Computed values

3-atom Nb nanocluster on adsorbate-free beta-Si3N4(0001), lowest-energy isomer identified, without surface reaction; r²SCAN+rVV10 (remark: this method missed its lab check; a much lower form may have been missed; rests on an intact structure that is metastable against reacting with the surface; the surface is metastable, as it has a lower form); E_b = [n E_adatom/slab − E_cluster/slab − (n − 1) E_slab]/n: -0.45 eV
[Sn(C2H4NO2)(OH)(H2O)] in aqueous solution, distorted seesaw, singlet, ligand bound by 1 amine N and 1 carboxyl O; ligand, in any protonation state: glycinate; B3LYP-D4/C-PCM with no outer waters; Sn-O(carboxy) bond length: 2.275 angstrom; Sn–N coordination bond length for the ligand's amine group: 2.355 angstrom; d(Sn–OH): 2.090 angstrom; r(Sn–O_water): 2.758 angstrom